Task: estimate the EAM (force field) result for CoPdNi (P3m1).
Answer: elastic constant C44 49.04 GPa

Task: estimate the PET-OMat-S (machine-learned potential) result for Hf3NbC4 (R-3m).
Answer: elastic constant C44 189.5 GPa, ν (Hill average) 0.210, longitudinal wave velocity of the polycrystalline aggregate 6.432 km/s, transverse wave speed c_T in a polycrystalline solid 3.895 km/s and Debye temperature (elastic) 556.5 K